Simulation summary

We ran TPSSh on InKTe₂ [I4̄m2, no. 119] and found that its calculated band gap is 1.2 eV.
We ran HSE06 on Nb3Au2 [I4/mmm] (+1.2% biaxial strain in the (001) plane) and found that its calculated band gap is 0.0 eV.
When Ba₄SbTe₂I [I4/mmm, no. 139] is calculated with LDA, the calculated band gap is 0.3 eV.
When Cd₂KCsSPo₂ [Cm, no. 8] (biaxially strained by +3.6% in the (001) plane) is calculated with optB86b-vdW, the calculated band gap is 0.9 eV.
When CoGaGe [F-43m] is calculated with HSE06, the calculated band gap is 0.0 eV.
When SnHfSi₂CGe₃ [Cm, no. 8] is calculated with LDA, the calculated band gap is 0.0 eV.
When TaPt [Cmcm] is calculated with optB88-vdW, the calculated band gap is 0.0 eV. Measurements on TaPt (phase not stated) find a band gap of 0 eV (a metal, no gap).
When RaSe₂ [C2/c, no. 15] is calculated with HSE06, the calculated band gap is 1.8 eV.
We ran HISS on bcc SF₆ (at 4 GPa) and found that its calculated band gap is 10.9 eV.
When wurtzite GaN (+2% biaxial strain parallel to (101̄0), zero out-of-plane strain) is calculated with DD-r2SCANH, the calculated band gap is 3.1 eV. In experiments on unstrained GaN (P63mc), the band gap is 3.4 eV (bulk).
We ran LDA on ZnMn₄Hf [F4̄3m, no. 216] and found that its calculated band gap is 0.0 eV.
We ran optB86b-vdW on Ni₅Nb [Cmmm, no. 65] and found that its calculated band gap is 0.0 eV.
When TiLi₂F₆ [P3̄1m, no. 162] is calculated with SCAN, the calculated band gap is 5.1 eV.
We ran r2SCAN on KNO₃ [R3m, no. 160] and found that its calculated band gap is 3.6 eV.
When Al₂Cd₂ZnS₆ [P1, no. 1] is calculated with HSE06, the calculated band gap is 3.3 eV.
When Au₃Ba₂Ge [Pmm2, no. 25] is calculated with BLYP, the calculated band gap is 0.0 eV.